First-principles data

With r²SCAN molecular dynamics, we obtain for one impact of a neutral 35 eV Ar atom on Cl/Si(100) at a coverage of 10.2 atoms/nm² (starting from the clean p(2×2) buckled-dimer surface) (normal incidence, aimed at a point 0.1 Å from the middle of the widest gap between the top atoms, trajectory passing 0.29 Å from Cl 1.1 Å below the top and 0.60 Å from Si 3.0 Å below the top, slab at 0 K, depth measured down from the host's highest atom, negative above it) (remark: one trajectory, not a mean) a potential energy change at 301.5 fs of 16.30 eV and a potential energy change at 343.5 fs of 16.20 eV. Calculations on one impact of a neutral 50 eV Ar atom on initially bare monoclinic HfO2(-111), after adding 10.7 HF per nm² (normally incident, aimed 1.26 Å from H at depth 0.3 Å and 1.79 Å from F at depth 0.2 Å, substrate temperature 0 K, depths relative to the highest substrate atom, negative above it) with r²SCAN molecular dynamics (remark: the total energy wasn't well conserved; one trajectory, not a mean) yield a potential energy change at 26.6 fs of 15.61 eV, a potential energy change at 27.8 fs of 16.60 eV, a potential energy change at 47.2 fs of 21.38 eV, a potential energy change at 75 fs of 23.90 eV, a potential energy change at 107.6 fs of 24.82 eV and a potential energy change at 129.6 fs of 22.29 eV. Calculations on one impact of a neutral 25 eV H atom on structurally rearranged model of a-Si3N4 with F and NH species (vertical incidence, aimed 0.1 Å from the highest Si, line passing 0.69 Å from an F at z = +0.6 Å and 0.10 Å from an Si at z = −0.8 Å (z up from the top), slab 0 K, depth below the host's top atom, negative above) with r²SCAN molecular dynamics (remark: one trajectory, not a mean; a learned potential made the glass) yield a potential energy change at 0.1 fs of -0.01 eV, a potential energy change at 1 fs of 0.03 eV, a potential energy change at 2 fs of 0.35 eV, a potential energy change at 2.9 fs of 1.81 eV, a potential energy change at 3.9 fs of 5.41 eV and a potential energy change at 4.9 fs of 6.60 eV.